Calculated properties

Gd6FeBi2 (P-62m) by DFT-r2SCAN → B0 56 GPa
MgAl2GeN4 (Pmn21) by DFT-r2SCAN → B0 187 GPa
CoPO4 (Cc) by r²SCAN+U → B0 20 GPa
Gd3CuO6 (P-1) by DFT-r2SCAN → B0 138 GPa
HfTa3C4 (Pm-3m) by DFT-r2SCAN → B0 316 GPa
Sc2CoAl8 (P4/mmm) by DFT-r2SCAN → B0 103 GPa
KCaAg2Te4 (I4mm) by r²SCAN+rVV10 → B0 35 GPa
Dy2NiSi2 (C2/m) by DFT-r2SCAN → B0 106 GPa
ordered CdTe0.8Se0.2 (R3m) by r²SCAN+rVV10 → B0 44 GPa
KCd2Bi2 (P4/nmm) by r²SCAN+rVV10 → B0 37 GPa
RbMoBr6 (R-3m) by r²SCAN+U+rVV10 → B0 15 GPa
MgZr5In3 (P63/mcm) by DFT-r2SCAN → B0 97 GPa